First-principles data

compound & space group & system & method & E$_{vac}$ − E$_{F}$ [eV] \\
\hline
Mo$_{3}$SiTa$_{2}$ & #194 & (10$\bar{1}$0) surface & r2SCAN+rVV10 & 4.55 \\
FeGaMn & #62 & (013) surface & DFT (r2SCAN) & 4.32 \\